compound & space group & system & method & mobility of holes at 300 K by AMSET along the second-best axis [cm²/(V s)] & share of polar phonons in the pure crystal's scattering of holes at 300 K [%] & rate at which polar phonons scatter holes in the pure crystal at 300 K [per ps] & mobility with 10¹⁹ holes per cm³ at 300 K by AMSET [cm²/(V s)] & conductivity with 10¹⁹ holes per cm³ at 300 K by AMSET [S/cm] & peak power factor with holes at 300 K by AMSET along the best axis [μW/(cm K²)] \\
\hline
ilmenite lithium niobate & - & temperature: 300, carriers: holes, doping: 19 & r2SCAN & 11 & 94 & 76.8 & 10 & 16 & 61.4 \\
Ba2CuScO4 & P4/mmm & temperature: 300, carriers: holes, doping: 19 & r2SCAN+U & 6 & 99 & 137.1 & 6 & 9 & 7.5 \\
chalcopyrite BeGeP$_2$ & - & temperature: 300, carriers: holes, doping: 19 & r2SCAN & 480 & 78 & 6.9 & 149 & 238 & 45.1 \\
tetragonal CaCu$_2$O$_4$ & I4$_1$/a & temperature: 300, carriers: holes, doping: 19 & r2SCAN+U & 5 & 84 & 53.9 & 2 & 3 & 9.1 \\
cubic Zn$_4$OS$_3$ & P-43m & temperature: 300, carriers: holes, doping: 19 & r2SCAN & 25 & 85 & 62.6 & 20 & 33 & 29.3 \\